We ran r2SCAN+rVV10 on the (110) facet of Ga₂SiTe (space group I4̄2d, tetragonal) and found that its surface energy per unit area is 0.81 J/m2.
We ran r²SCAN on the (100) facet of Ta₄PtZn₂ intermetallic (space group Cmmm, orthorhombic) and found that its surface energy per unit area is 2.58 J/m2.
We ran r²SCAN on the (131) facet of Ta₃GaN (tantalum gallium nitride) (space group Cmcm, orthorhombic) and found that its surface energy per unit area is 2.15 J/m2.
When the (213) facet of chalcopyrite-type CuN₂P is calculated with r²SCAN (remark: may be polar), the surface energy per unit area is 1.61 J/m2.
We ran r2SCAN+rVV10 on the (010) surface of beta-SnS (space group Cmcm) and found that its surface energy per unit area is 0.26 J/m2.
When the (31-1) surface of Ti2Pd5 (space group C2/c) is calculated with r²SCAN, the surface energy per unit area is 1.89 J/m2.
When the (112) facet of K₄SnSe₄ (potassium tin selenide) (space group P4̄2₁c, tetragonal) is calculated with r2SCAN+rVV10, the surface energy per unit area is 0.33 J/m2.
We ran r2SCAN+rVV10 on the (010) facet of Ca₃Mg₅F₁₆ (calcium magnesium fluoride) (space group P2/c, monoclinic) and found that its surface energy per unit area is 0.88 J/m2.
We ran r²SCAN on the (210) surface of NaCoGa6 (space group P4/mmm) (no spin) and found that its surface energy per unit area is 0.87 J/m2.
We ran r²SCAN on the (001) facet of Mg₈Ni₅O₁₆ (magnesium nickel oxide) (space group Pmmm, orthorhombic) (remark: may be polar) and found that its surface energy per unit area is 1.36 J/m2.
We ran r²SCAN on the (011) facet of Ca₂ZrO₄ (calcium zirconium oxide) (space group Pmc2₁, orthorhombic) and found that its surface energy per unit area is 1.26 J/m2.
We ran r²SCAN on the (031) surface of Zr6Ni7Sn6 (space group C222) and found that its surface energy per unit area is 1.88 J/m2.
We ran r²SCAN on the (221) facet of Y₃AlO₆ (yttrium aluminum oxide) (space group Cmc2₁, orthorhombic) (remark: may be polar) and found that its surface energy per unit area is 1.33 J/m2.
We ran r²SCAN on the (010) facet of Ba₃Al₁₂S₂₀ (barium aluminum sulfide) (space group P2₁, monoclinic) and found that its surface energy per unit area is 0.42 J/m2.
When the (100) facet of Fr₂Mo₂O₇ (francium molybdenum oxide) (space group P1̄, triclinic) is calculated with r²SCAN, the surface energy per unit area is 0.15 J/m2.
When the (111) facet of TmRu intermetallic (space group Pm3̄m, cubic) is calculated with r²SCAN, the surface energy per unit area is 1.86 J/m2.
When the (010) surface of Cs2SrF4 (space group Cmce) is calculated with r2SCAN+rVV10, the surface energy per unit area is 0.26 J/m2.
When the (100) facet of NO₃₉Pb₈TcTi₁₅ (space group Cm, monoclinic) is calculated with r²SCAN (remark: may be polar), the surface energy per unit area is 0.54 J/m2.
We ran r²SCAN on the (001) surface of CoCu2Ga7 (space group P4/mnc) (no spin) and found that its surface energy per unit area is 0.83 J/m2.
When the (111) surface of SrYMgTaO6 (space group Pc) is calculated with r²SCAN, the surface energy per unit area is 1.46 J/m2.
We ran r2SCAN+rVV10 on the (201) surface of C3AsN3F8 (space group C2/c) and found that its surface energy per unit area is 0.14 J/m2.
We ran r²SCAN on the (0001) facet of NbRe₂N₂ (niobium rhenium nitride) (space group P6₃/mmc, hexagonal) and found that its surface energy per unit area is 2.39 J/m2.
When the (130) facet of Dy₃Ni₃Cu intermetallic (space group Cmcm, orthorhombic) (spin polarization neglected) is calculated with r²SCAN, the surface energy per unit area is 1.34 J/m2.
We ran PBEsol on the (111) facet of Zr₆CuAu₂ intermetallic (space group Fmmm, orthorhombic) and found that its surface energy per unit area is 1.92 J/m2.
When the (331) surface of Ti2FeCo (space group Fm-3m) is calculated with r²SCAN, the surface energy per unit area is 2.63 J/m2.
We ran r²SCAN on the (213̄1) facet of Y₂RuIr₃ intermetallic (space group R3̄m, rhombohedral) and found that its surface energy per unit area is 2.14 J/m2.
When the (001) facet of Br₂C₃ScZr₃ (space group P2₁/m, monoclinic) is calculated with r²SCAN, the surface energy per unit area is 0.03 J/m2.
We ran r²SCAN on the (001) facet of MoNaO₆ScSr (space group Pc, monoclinic) (remark: may be polar) and found that its surface energy per unit area is 1.17 J/m2.
We ran r²SCAN on the (101) facet of InGaN₂ (indium gallium nitride) (space group P4̄m2, tetragonal) (remark: may be polar) and found that its surface energy per unit area is 1.86 J/m2.
We ran r²SCAN on the (101̄3) facet of Ti₂Co₃Si (titanium cobalt silicide) (space group P6₃/mmc, hexagonal) and found that its surface energy per unit area is 2.49 J/m2.
When the (105) facet of LaRh₂Si₂ (lanthanum rhodium silicide) (space group I4/mmm, tetragonal) is calculated with r²SCAN, the surface energy per unit area is 1.50 J/m2.
When the (100) facet of Cs₂Cu₂ThS₄ (cesium copper thorium sulfide) (space group Pnnm, orthorhombic) is calculated with r²SCAN, the surface energy per unit area is 0.24 J/m2.